DFT results

At the PET-MAD-S 1.6 (machine-learned potential) level, rhombohedral SnAg5 (#155) shows a Voigt–Reuss–Hill shear modulus of 24.81 GPa, a polycrystalline Young's modulus (Hill) of 67.81 GPa, a single-crystal elastic constant C11 of 117.2 GPa, a single-crystal elastic constant C12 of 77.76 GPa, a single-crystal elastic constant C13 of 59.23 GPa and a single-crystal elastic constant C33 of 135.3 GPa.

According to r²SCAN, S replacing O (site 2 of 2) in a sheet of scandium oxyiodide (ScOI) (site fraction 1/8) (remark: doubtful) has an electron affinity of 3.9 eV.

According to HSE, Sn replacing As in monoclinic ScNaAs2O7 (#5) (dopant: Sn, 25%) has a unit-cell edge length a of 6.851 angstrom, a b of 9.003 angstrom, a length of lattice vector c of 4.974 angstrom, an average distance from the dopant site to its 4 nearest neighbors of 1.963 angstrom and a per-atom volume change ΔV/V0 of 3.921 %.

According to GGA-PBEsol, the (101) surface of tetragonal Ni2SrSi2 (#139) (7.5 Å thick layer) has a calculated band gap of 0.0 eV.